Hf2ScN2 [#71], single nickel impurity atom; DFT (r2SCAN); solution energy of Ni: 1.33 eV; heat of solution of nickel at its solubility limit: 2.53 eV; Ni impurity relaxation volume Ω_rel: 10.6 Å3
MgPd14Pt [P4/mmm]; DFT (r2SCAN); density: 11.82 g/cm³; energy relative to competing phases: 9 meV atom⁻¹; E_coh: 4.19 eV per atom; electronic DOS g(E_F): 1.22 per eV per atom
orthorhombic VPO4 [#63], ion: H, by: interstitial, directions: 1; a learned potential (on structures that it relaxed and DFT didn't); MLFF-predicted migration energy E_m of H_i along the easiest route: 0.115 eV
YLa3O6 [#148], substitutional calcium impurity at the lanthanum site (CaLa); r2SCAN, against HSE06's band edges; depth ΔE of the deepest defect level from the closer of E_c and E_v: 0.88 eV; E_A − E_V: 0.88 eV
HgMg2Te3 [#9], zinc in an interstitial position (Zn_i); r2SCAN+rVV10, against HSE06's band edges; donor depth below E_c: 0.54 eV; depth ΔE of the deepest defect level from the closer of E_c and E_v: 0.60 eV
MnV2O4 [Fd-3m]; DFT (r2SCAN); E_f: -2.5 eV per atom
Tm2Si2O7 [#12]; DFT (r2SCAN); E_f: -3.6 eV per atom
RuSc3Si3 [#62]; r2SCAN+rVV10; E_f: -0.9 eV per atom